| formula | space group | system | functional | conduction-band effective mass [m₀] |
|---|---|---|---|---|
| HfZrSi2O8 | Cmm2 | on the lattice of HfZrTi2O8 | DFT (LDA) | 0.73 |